Computed values

Task: estimate the HSE result for NbRu4Mo5 (space group P4/mmm, No. 123).
Answer: calculated band gap E_g 0.00 eV